First-principles data

With r²SCAN, we obtain for Al2AuIr2NiTi2 (space group P-4m2, No. 115) a heat of formation of -0.8 eV/atom.
Calculations on BaB2F8 (space group C2/m, No. 12) with r²SCAN yield a heat of formation of -3.5 eV/atom.
With r2SCAN+rVV10, we obtain for Na3IrBr6 (sodium iridium bromide) (space group P2_1/c, No. 14) a heat of formation of -1.2 eV/atom.
Calculations on intermetallic SrScPd2Al4 (space group Amm2, No. 38) with r²SCAN yield a heat of formation of -0.6 eV/atom.
Calculations on Cs2PuBr4 (cesium plutonium bromide) (space group I4/mmm, No. 139) with r2SCAN+rVV10 yield a heat of formation of -1.9 eV/atom.
Calculations on intermetallic SrAg3Al (space group Cmcm, No. 63) with r²SCAN yield a heat of formation of -0.2 eV/atom.
Calculations on Ag2PS3 (space group P2_12_12_1, No. 19) with r²SCAN yield a heat of formation of -0.3 eV/atom.
Calculations on CsAg2MoCl8 (space group P-1) with r2SCAN+U+rVV10 yield a heat of formation of -1.1 eV/atom.
Calculations on Ca2Pt2Ge3 (calcium platinum germanide) (space group Cmcm, No. 63) with r²SCAN yield a heat of formation of -0.8 eV/atom.
With r2SCAN+U+rVV10, we obtain for FeRuBr6 (space group Cm) a heat of formation of -0.5 eV/atom.
Calculations on Mg2Pd7Sb2 (magnesium palladium antimonide) (space group Imm2, No. 44) with r²SCAN yield a heat of formation of -0.5 eV/atom.
Calculations on AgZnAlF6 (silver zinc aluminum fluoride) (space group P-31c, No. 163) with r²SCAN yield a heat of formation of -2.8 eV/atom.